Simulation summary

With PBEsol on rescaled r2SCAN geometries, we obtain for an unsupported nanowire of diameter 0.42 nm with its axis along [110], made of cubic CoSi [P2₁3, No. 198] (8 atoms per repeat, as Co4Si4) (remark: partly reconstructed from the ideal cut) a g(EF), electronic density of states per atom at the Fermi level of 0.850 states/(eV atom).